Simulation summary

Calculations on substitutional Zr on the Ta site in TaW7 (space group P-4m2) (1/4 substitution) with r2SCAN yield a lattice constant a of 5.086 Å, a lattice constant c of 5.087 Å, a mean distance from the doped site to its 14 nearest neighbours of 2.973 Å and a change in volume per atom of 0.517 %.

With r2SCAN, we obtain for substitutional Hf on the Pt site in Cu3Au-type PtCu3 (1/8 substitution) a lattice constant a of 3.703 Å, a mean distance from the doped site to its 12 nearest neighbours of 2.650 Å and a change in volume per atom of 1.320 %.

Calculations on Mg4ZnIn5 (space group P-1) with r2SCAN yield a lattice constant a of 5.412 Å, a lattice constant b of 6.309 Å, a lattice constant c of 7.178 Å, a density of 5.490 g/cm³, a mean distance to the nearest neighbour of 3.060 Å and a shortest distance between two atoms of 3.046 Å.

Calculations on Y substituting for La in La2FeSnO6 (space group R-3) (1 in 6) with r2SCAN (remark: not the ground state) yield a lattice constant a of 5.778 Å, a lattice constant c of 13.49 Å, a mean distance from the doped site to its 3 nearest neighbours of 2.261 Å and a change in volume per atom of -0.527 %.

Calculations on substitutional Hg on the Al site (3-fold site) in IrAl3 (space group P6_3/mmc) (1.85% Hg-doped) with r2SCAN yield a lattice constant a of 4.286 Å, a lattice constant c of 7.741 Å, a mean distance from the doped site to its 3 nearest neighbours of 2.681 Å and a change in volume per atom of 0.696 %.

With r2SCAN, we obtain for substitutional Hg on the In site in double perovskite Ba2InSbO6 (1/4 substitution) a lattice constant a of 8.337 Å, a mean distance from the doped site to its 6 nearest neighbours of 2.234 Å and a change in volume per atom of 1.495 %.

Calculations on substitutional Se on the O site in KNaZnO2 (space group C2/c) (5% Se-doped) with HSE06 yield a lattice constant a of 7.037 Å, a lattice constant b of 9.927 Å, a lattice constant c of 5.547 Å, a mean distance from the doped site to its 4 nearest neighbours of 2.572 Å and a change in volume per atom of 4.237 %.

With r2SCAN, we obtain for substitutional Cd on the Al site (site 1 of 2) in Ba2AlTaO6 (space group R-3m) (1/4 substitution) a lattice constant a of 5.829 Å, a lattice constant c of 28.85 Å, a mean distance from the doped site to its 6 nearest neighbours of 2.247 Å and a change in volume per atom of 5.219 %.